At the PET-OMat-S (machine-learned potential) level, B2 Co1 Ir2 Sc1 [Cccm, No. 66] (under biaxial strain of +1% in the (010) plane) shows an energy relative to the unstrained structure of 3.029 meV atom⁻¹ and a mean biaxial stress (tension positive) of 3.966 GPa.